Computed values

SrGaP2O8 (space group C2/m) was studied in DFT (r2SCAN), where its mean distance between the strontium site and the 10 closest atoms equals 2.791 Å.